Simulation summary

With HSE06, we obtain for Se-site F in Cd1 Hg1 Se1 Te1 (R3m) a (0/+) defect level above the top of the valence band of 0.40 eV and a (0/+) defect level below the bottom of the conduction band of 0.00 eV.
Calculations on a Ge vacancy in Ge1 Mg2 N4 Si1 (Pmn21) with HSE06 yield a (2-/-) defect level above the top of the valence band of 2.40 eV, a (2-/-) defect level below the bottom of the conduction band of 1.57 eV, a (3-/2-) defect level above the top of the valence band of 2.53 eV, a (3-/2-) defect level below the bottom of the conduction band of 1.44 eV, a (4-/3-) defect level above the top of the valence band of 3.34 eV and a (4-/3-) defect level below the bottom of the conduction band of 0.63 eV.
With r2SCAN+rVV10 with HSE06 band edges, we obtain for Te-site F in Ba2 Ca1 Te3 (P-3m1) (2d position, fractional coordinates 1/3, 2/3, 0.86) a (0/+) defect level above the top of the valence band of 2.14 eV and a (0/+) defect level below the bottom of the conduction band of 0.04 eV.
Calculations on Zr-site Ca complexed with interstitial F in monoclinic ZrO2 (P21/c) with r2SCAN (remark: Ca_Zr–F_i(-1) can rearrange into a lower defect; the host may rearrange around Ca_Zr–F_i(-1); Ca_Zr–F_i can rearrange into a lower defect) yield a (3-/-) defect level above the top of the valence band of 1.27 eV.